Simulation summary

pristine Mo(110), reaction MoCl5 → MoCl4* + Cl* at a full inhibitor layer of 2,2,6,6-tetramethyl-3,5-heptanedione (enol) (bound by Hthd → C11H19O2* + ½ H2; 1.3 per nm²), less one molecule per cell,, 1.54 nm² supercell, gas pressure 10 Pa
functional: transition-state theory on r2SCAN+rVV10
remark: not checked against measurements; an upper limit; with estimated vibrations
log10(r_net / s⁻¹) per site at 250 °C, competing reactions neglected: 4.1
log10(r_net / s⁻¹) per site at 400 °C, competing reactions neglected: 4.1
log10(r_net / s⁻¹) per site at 550 °C, competing reactions neglected: 4.0

clean (100) surface of TiN, reaction Hf(MeCp)2Me(OMe) → Hf(MeCp)2(OMe)* + Me* (Hf(MeCp)2Me(OMe) = methoxo(methyl)bis(methylcyclopentadienyl)hafnium), 1.16 nm² supercell
functional: rev-vdW-DF2//r2SCAN+rVV10
remark: r2SCAN+rVV10 missed its lab check on barriers; a higher saddle may lie on the way; crowded by its periodic images
activation energy from the adsorbed state: 0.66 eV
ETS − E(separated reactants): -0.40 eV

SiHI adsorbed on the Si-terminated Mo3Si(110) surface
functional: RPBE//rev-vdW-DF2
remark: the same calculation in rev-vdW-DF2 missed its lab check
energy of formation from SiH4(g), HI(g) and H2(g): -1.19 eV

dried a-SiO2 with strained, exposed Si atoms and 1.4 free OH groups per nm², Si atom (bonded to 3 C and N) of intact adsorbed SiMe3(NMe2), coverage 0.69 × 10¹⁴ cm⁻²
functional: r2SCAN on r2SCAN+rVV10 geometries
remark: one small patch, and a learned potential made the glass; the surface is metastable, as it has a lower form
ground-state q_Bader(Si): 2.82 e
Bader charge of Si with the core hole (hole charge included): 1.97 e
Bader electrons gained by the adsorbate upon core-hole creation (overestimates the charge transfer): 0.09

the aqueous oxidation of the Ge-H bond of GeH(SiH3)(OH)-H (a cluster model of SiGe) by H2O2, 3 further explicit waters, etchant at 1 mol/L, one-step oxidation
functional: PBE0-D3(BJ)/SMD//B3LYP-D4
remark: this method missed its lab check
ΔG(separated reactants → reactant complex) at 25 °C: 18.9 kJ mol⁻¹
Gibbs free energy of activation relative to the separated reactants at 25 °C (Ge–O and H–O forming, Ge–H and O–O breaking, 4 H transferred): 126.4 kJ mol⁻¹
relative Gibbs energy of the post-reaction complex (25 °C, separated reactants as zero): -362.4 kJ mol⁻¹

MoO2Cl2 on unpassivated, bare Co(0001), molecular adsorption, coverage 1.19 nm⁻²
functional: r2SCAN+rVV10
remark: this method missed its lab check; partly dissociated, with a bond stretched by over 18%; at best metastable, as a reacted form is lower in r2SCAN+rVV10
adsorption energy E_ads (negative = exothermic): -2.76 eV

Ru_W with an adjacent Se vacancy in freestanding single-layer 2H-WSe2
functional: rev-vdW-DF2
remark: such values missed their lab check
(+1/0) level relative to the valence band maximum: 0.00 eV
(+1/0) level's depth below the conduction band minimum: 1.60 eV
absolute (+1/0) transition level (vacuum level = 0): -5.32 eV
(0/-1) level relative to the valence band maximum: 1.49 eV
(0/-1) level's depth below the conduction band minimum: 0.11 eV
absolute (0/-1) transition level (vacuum level = 0): -3.83 eV

bare Ru(0001), reaction [C4H9S]* + Ru(dmbd)(CO)3 → [C4H9S]Ru(dmbd)(CO)2* + CO (Ru(dmbd)(CO)3 = tricarbonyl(2,3-dimethylbutadiene)ruthenium) at a full inhibitor layer of butanethiol (bound by BuSH → C4H9S* + ½ H2; 5.7 per nm²), 1.57 nm² cell, gas at 10 Pa
functional: transition-state theory on rev-vdW-DF2//r2SCAN+rVV10
remark: not checked against measurements; from a constrained structure, not a true saddle; the final products' energy is unknown; with estimated vibrations
log10(r_net / s⁻¹) per site at 150 °C, competing reactions neglected: -79.0
log10(r_net / s⁻¹) per site at 250 °C, competing reactions neglected: -64.4
log10(r_net / s⁻¹) per site at 350 °C, competing reactions neglected: -54.5

atomic sulfur at the coherent boundary between (111)-oriented Cu and two-layer h-BN, 1 solute per 0.66 nm², 1:1 surface unit cell match, twist angle 0°, BN strain 0.7% and 0.7%
functional: r2SCAN+rVV10
remark: the same calculation in r2SCAN missed its lab check; an idealized interface, with no sites tried inside the BN
Rice-Wang change in cleavage work per impurity atom (negative when embrittling), impurity left on the Cu side of the cleaved interface: -0.66 eV
change in the Griffith work of interfacial separation due to the solute (solute on the Cu fracture surface): -0.16 J m-2

amorphous In-Ga oxide (In:Ga = 3:1), O atom (bonded to 2 In and 1 Ga at 1.91 to 2.15 Å), defect-free, quenched sample 1
functional: HSE06 on r2SCAN geometries
remark: such values missed their lab check; a learned potential made the glass
¹⁷O quadrupolar coupling constant C_Q: -4.47 MHz

hexagonal GaN, Si–vacancy complex (Si(Ga)–V(Ga)), q = -1, S = 1/2, approximately C1 symmetry
functional: r2SCAN on HSE06 geometries
summed spin population Σρ(Ga): -0.02 electrons
summed spin population Σρ(N): 1.02 electrons
summed spin population Σρ(Si): 0.00 electrons

monoclinic HfO2 [No. 14], C–N complex (C(O)–N(O)), charge 0, spin 1/2, on the O site with 4 Hf at a mean 2.20 Å and the O site with 3 Hf at a mean 2.08 Å, about C1 symmetry, nucleus: C with 1 N at 1.46 Å and 3 Hf at 2.14 to 2.31 Å, part of the defect and with the most spin
functional: r2SCAN on HSE06 geometries
remark: this charge is never the stable one; in a test radical the isotropic part was over 25% off the all-electron value
¹³C isotropic hyperfine parameter a_iso: 110 MHz
axial component b of the carbon-13 hyperfine tensor (A∥ = a + 2b): 53.5 MHz

monolayer SnSe in the SnS structure, at +1% biaxial strain, in a form with the cell's two metals shifted opposite ways, on the polar form's lattice
functional: r2SCAN meta-GGA
remark: not checked against measurements
energy relative to the polar phase: 93.55 meV per 4-atom cell

O interstitial in an amorphous Al2O3 stack between TaN(001) electrodes with 4.8 nm⁻² excess O, interface #1, 1.7 Å from the electrode's outermost atomic layer, 8.0×10¹³/cm²
functional: r2SCAN meta-GGA
remark: one site in one model
number of electrons transferred from the defect to the electrode (Bader): -1.02
distance from the O atom to its nearest bonded neighbour, Al: 1.84 Å
Q_Bader(O): -1.35 e

Ge(100)-(2×1), with one H on each dimer atom, band of the umbrella of CH3 bonded to C (mixed with the wag of CH2 bonded to C and N; 3 modes per cell) at the reacting site after the step Ge-H* + Hf(NEtMe)4 → Ge-Hf(NEtMe)3* + HNEtMe, 1.3 nm² cell
functional: rev-vdW-DF2
remark: not checked against measurements; the product may have lower forms
infrared intensity per cell for polarization perpendicular to the surface: 13 km/mol

a single Ag adatom on bare NiAl(110), unreacted with the surface
functional: RPBE
remark: the same calculation in r2SCAN+rVV10 missed its lab check
binding energy relative to the free atom (positive = bound): 1.97 eV

amorphous oxide with a metal composition of In:Ga:Zn = 1:1:2, Zn atom (bonded to 4 O; to 5 O without the defect; 2.23 Å from the defect) at interstitial H (charge +1; as a hydroxyl; nearest metals Zn at 2.2 Å, Zn at 2.4 Å, Zn at 2.5 Å, Ga at 2.5 Å and In at 2.7 Å)
functional: r2SCAN meta-GGA
remark: not checked against measurements; a learned potential made the glass; without the cell's charged background, about 0.2 eV higher per unit of positive charge; with the core hole its sign may differ
ΔEB(Zn 1s, initial state) with respect to the pristine-film Zn average: 0.04 eV
Zn 1s binding energy shift without final-state effects, relative to the same atom in the absence of the defect: 0.32 eV

hydroxylated α-Al2O3(0001) slab bearing 15.3 bridging OH per square nanometer of surface, band of the Si-O stretch of O bonded to two Al and Si (mixed with the skeletal bend at Si bonded to three C and O; one mode per cell) at the reacting site after the step O-H* + SiMe3Cl → O-SiMe3* + HCl, cell area 1.4 nm²
functional: rev-vdW-DF2
remark: not checked against measurements; the product may have lower forms
infrared intensity per cell for polarization perpendicular to the surface: 140 km/mol

an extra In atom in amorphous SiO2 with one OH group to six Si, charge +2, mean over cells' lowest sites
functional: r2SCAN meta-GGA
remark: the glass is a bond-switching model
net Bader charge of In: 1.51 e
total magnetisation: 1 μB

fragmentation of gaseous Si(CF3)2 into Si(CF3) and CF3⁻ upon electron capture
functional: r2SCAN-D4//ωB97X-D3(BJ)
remark: not checked against measurements
thermochemical threshold at 0 K: 1.23 eV

reduced-density amorphous InGaZnO4 (ρ = 5.53 g cm⁻³), O atom (bonded to 1 In and 2 Ga; 3.73 Å from the defect) at interstitial H (charge -1; as a hydroxyl; nearest metals Ga at 2.4 Å, Zn at 2.5 Å, Ga at 2.7 Å, In at 2.9 Å and Zn at 3.0 Å)
functional: LAK on r2SCAN geometries
remark: such values missed their lab check; a learned potential made the glass; metals trap two of the electrons, and in HSE06 such forms are almost never as stable as charge +1; includes a lasting rearrangement of the glass
¹⁷O quadrupolar coupling constant C_Q: 3.61 MHz

gas-phase reaction Ge(NEt2)2 → Ge(NEt2) + NEt2
functional: a collision-limit estimate on CCSD(T)//PBE0-D3(BJ)
remark: not checked against measurements
log10(k∞,max/s⁻¹) at 200 °C: -10.7
log10(k∞,max/s⁻¹) at 300 °C: -5.3
log10(k∞,max/s⁻¹) at 400 °C: -1.5

an isolated pair of neutral V and Rh atoms, lowest electronic state found, spin-unrestricted
functional: scalar-relativistic r2SCAN
net number of unpaired electrons at 0.6 Å: 4
net number of unpaired electrons at 0.7 Å: 2
net number of unpaired electrons at 0.8 Å: 2
net number of unpaired electrons at 0.9 Å: 2
net number of unpaired electrons at 1 Å: 2
net number of unpaired electrons at 1.1 Å: 2

Pt vacancy on Al/Pt-terminated fluorite PtAl2(110), unreconstructed
functional: RPBE + transition-state theory with r2SCAN vibrations
remark: the same calculation in r2SCAN missed its lab check on pure metals' adatoms; a lower path may exist; may not be converged with the cell's size; this ideal face wouldn't be stable in equilibrium
log₁₀(D∥ / cm² s⁻¹) of the defect at 300 °C, parallel to [-110]: -14.6
log10 [δ_sD_s (cm³/s)] along [-110], 100 °C, stoichiometric compound: -40.3
log10 [δ_sD_s (cm³/s)] along [-110], 300 °C, stoichiometric compound: -29.3
log10 [δ_sD_s (cm³/s)] along [-110], 400 °C, stoichiometric compound: -26.3